Calculated properties

PET-OMAD-S (machine-learned potential) gives Ge6MoZr2 [C222, No. 21] a heat of formation of -0.49 eV per atom.
PET-OMat-S (machine-learned potential) predicts that In3P2As [Pmm2] has a heat of formation of -0.23 eV per atom.
DFT-PBEsol gives CrKNa2O4 [I-42m, No. 121] a heat of formation of -1.88 eV per atom.
PET-OMat-S (machine-learned potential) predicts that InPtY2 [P4/mmm, No. 123] has a heat of formation of -0.88 eV per atom.
TM predicts that Hf3N6Sc2Y [C2/m, No. 12] (remark: doubtful: it includes the strain energy of another functional's geometry) has a heat of formation of -1.97 eV per atom.
DFT-PBEsol predicts that CSSc4Se [Imma, No. 74] has a heat of formation of -1.27 eV per atom.
DFT-r2SCAN gives C6MoSi2Ta2W [Cm, No. 8] a heat of formation of 0.12 eV per atom.
DFT-r2SCAN predicts that Sr2SiGeS6 [Fm-3m] has a heat of formation of -0.97 eV per atom.
rVV10 gives HfZrSnS2Te3Se [Cm] a heat of formation of -0.86 eV per atom.
PBEsol+D3 predicts that H5K3Zn [I4/mcm, No. 140] has a heat of formation of -0.37 eV per atom.
DFT-HSE06 predicts that Ag3Al8Au4Pt [P1, No. 1] has a heat of formation of -0.37 eV per atom.
r2SCAN+D3(BJ)+SOC gives Ag6NbTa2 [R-3m, No. 166] a heat of formation of 0.32 eV per atom.
DFT (LDA) predicts that Ag2I8KLi4Na [Cm, No. 8] has a heat of formation of -1.21 eV per atom.
DFT-r2SCAN predicts that La4Se3Sn [I4/mmm, No. 139] has a heat of formation of -1.95 eV per atom.
r2SCAN+rVV10 predicts that In3ScSe6Y2 [C2/m, No. 12] (remark: doubtful: it includes the strain energy of another functional's geometry) has a heat of formation of -1.46 eV per atom.
SCAN+rVV10 predicts that HgB2SnO6 [R-3] has a heat of formation of -1.99 eV per atom.
DFT (LDA) gives an ultrathin sheet of PS2Zr2 [R-3m, No. 166] (1 layer) a heat of formation of -1.64 eV per atom.
DFT-PBEsol gives Cu8Rh [I4/mmm, No. 139] a heat of formation of 0.01 eV per atom.
DFT-PBEsol gives C3Hf2NTi2 [R-3m, No. 166] a heat of formation of -1.17 eV per atom.
DFT-PBEsol predicts that B4As3P [P63mc] has a heat of formation of -0.11 eV per atom.
DFT-r2SCAN predicts that Mo4RhV5 [P4/mmm, No. 123] has a heat of formation of -0.19 eV per atom.
DFT-r2SCAN predicts that CNb6P2 [C2/m, No. 12] has a heat of formation of -0.82 eV per atom.
LAK predicts that Rb2AgAuH6 [I4/mmm] (remark: doubtful: it includes the strain energy of another functional's geometry) has a heat of formation of -0.23 eV per atom.
DFT-PBEsol gives MgSe2Te2Zn3 [Cm, No. 8] a heat of formation of -0.59 eV per atom.